Computed values

[HSE06-D3(BJ)//r2SCAN+rVV10] amorphous SiO₂ with 4.1 OH per 100 Å² of surface, reaction O-[C4H12NSi]* + Ru(acac)3 → O-Ru(acac)2* + [C4H12NSi]acac (Ru(acac)3 = tris(acetylacetonato)ruthenium) at a full inhibitor layer of bis(dimethylamino)dimethylsilane (bound by SiMe2(NMe2)2 + H* → SiC4H12N* + C2H7N; 2.1 per nm²), 1.45 nm² surface unit cell (remark: not checked against measurements; a higher saddle may lie on the way; one patch of a glass that a learned potential made; the slab has a lower form): transition-state energy (relative to the separated reactants) = 2.90 eV
[HSE06-D3(BJ)//r2SCAN+rVV10] amorphous Al₂O₃ with 7.2 OH per 100 Å² of surface, reaction O-H* + AlMe3 → O-AlMe2* + CH4 (AlMe3 = trimethylaluminium) at a full inhibitor layer of acetic acid (bound by AcOH + OH* → C2H3O2* + H2O; 5.4 per nm²), less one molecule per cell,, 1.11 nm² surface unit cell (remark: not checked against measurements; an unconfirmed saddle; one patch of a glass that a learned potential made; the reference layer relaxed to a lower form; the slab has a lower form): transition-state energy (relative to the separated reactants) = -0.39 eV, activation barrier (from the adsorbed state) = 1.08 eV, shift of the transition-state energy by the inhibitor (inhibited less uninhibited surface, each at its best site) = 1.06 eV
[optB88-vdW//r2SCAN+rVV10] bare ruthenium(0001), reaction TaCl5 → TaCl4* + Cl* at a full inhibitor layer of aniline (bound by aniline → C6H6N* + ½ H2; 1.9 per nm²), less one molecule per cell,, 1.57 nm² surface unit cell (remark: not checked against measurements): transition-state energy (relative to the separated reactants) = -3.19 eV, activation barrier (from the adsorbed state) = 0.33 eV, shift of the transition-state energy by the inhibitor (inhibited less uninhibited surface, each at its best site) = 0.03 eV, reaction energy (from the separated reactants to the adsorbed products) = -4.01 eV
[optB88-vdW//r2SCAN+rVV10] bare tungsten(110), reaction Mo(CO)6 → Mo(CO)5* + CO* at a full inhibitor layer of pyrrole (bound by pyrrole → C4H4N* + ½ H2; 4.7 per nm²), 1.48 nm² surface unit cell (remark: not checked against measurements; an unconfirmed saddle; the inhibitors move aside, over an unknown barrier): transition-state energy (relative to the separated reactants) = 0.93 eV, activation barrier (from the adsorbed state) = 1.73 eV, shift of the transition-state energy by the inhibitor (inhibited less uninhibited surface, each at its best site) = 5.44 eV